According to PET-OMat-S (machine-learned potential), W2Co3Ni3 [Pmmm] has an E_form of 0.01 eV per atom.
At the r2SCAN level, Ba2OsAlO6 [Fm-3m] (remark: not the ground state) shows a net magnetization of 0.30 μB per atom.
According to PBE, BC₂N [P222₁] (at p = 4 GPa) has a maximum distance from C to its first-shell neighbors of 1.573 Å and a volumetric change of -1.040 %.
At the SevenNet-l3i5 (machine-learned potential) level, Y₃Sc₂InN₆ [Cm] shows a lowest Γ-point phonon frequency excluding acoustic modes (imaginary reported as negative) of 100.8 cm⁻¹.
At the revPBE level, In₂MnFeO₆ [R3] (remark: not the ground state; doubtful: it includes the strain energy of another functional's geometry) shows an E_form of -1.36 eV per atom.
At the PBEsol level, SrNdV₂O₅ [P4/mmm] (remark: doubtful: the cells may be in different spin or electronic states, so their differences needn't come from the stated change) shows an electronic density of states near the Fermi level (within about 0.2 eV) of 1.097 states/eV per atom and an electron spin polarization in an energy window around EF of 54.78 %.
At the PBE level, Ti₄Ta₃VC₈ [C2/m] (+2.4% strain along the [001] axis, no transverse cell relaxation) (remark: doubtful: the average over energy may be far from the value at the Fermi level itself, and can even change the other way) shows an electronic density of states near the Fermi level (within about 0.4 eV) of 0.361 states/eV per atom.
At the PBE+D3(BJ) level, demicheleite-(Cl) (BiSCl) (+3% strain along the [010] axis, no transverse cell relaxation) shows a mean nearest-neighbour (NN) spacing of 2.721 Å, a minimum first-shell distance around S of 2.622 Å and a maximum distance from S to its first-shell neighbors of 2.741 Å.